First-principles data

With DFT (r2SCAN), we obtain for SnZnHf₄N₂ in P6̄m2 a lattice parameter a of 3.236 Å and a lattice parameter c of 14.08 Å.
Calculations on Pb substituting for In (site 1 of 2) in BaIn2O4 in P21/m (1 in 8) with hybrid DFT (HSE06) (remark: doubtful: it includes the strain energy of another functional's geometry) yield an energy of substitution of 2.78 eV.
With hybrid DFT (HSE06), we obtain for Mn₂V₆Ti(100) surface in C2/m (17.6 Å thick layer) a density of states within about 0.2 eV of the Fermi energy of 0.684 states/eV per atom.
Calculations on a neutral O vacancy (site 1 of 6) in TaNbO5 in C2 (28-atom cell) with DFT (r2SCAN) yield an average nearest-neighbor outward relaxation at the defect site of -0.023 Å and a maximum atomic displacement in the host lattice of 0.067 Å.
Calculations on CuAg₂SbS₄ in I4̄2m with DFT (LDA) yield a density of states within about 0.4 eV of the Fermi energy of 0.216 states/eV per atom.
With DD-r²SCANH, we obtain for Mg₆Se₂STe₃ in P31m a calculated band gap of 3.26 eV.
With DFT (PBEsol), we obtain for Ga₂Ag₂MgSr(112̄0) surface in P3̄m1 (9.0 Å thick layer) (remark: doubtful) a density of states within about 0.2 eV of the Fermi energy of 0.504 states/eV per atom.
Calculations on Rh₂SmB₂C(100) surface in I4/mmm (3.8 Å thick layer) with DFT (r2SCAN) (remark: doubtful: the cell isn't fully relaxed) yield a density of states within about 0.2 eV of the Fermi energy of 1.015 states/eV per atom, a spin polarisation near the Fermi level of 67.21 % and a largest single-site spin moment (m_max) of 5.390 Bohr magnetons.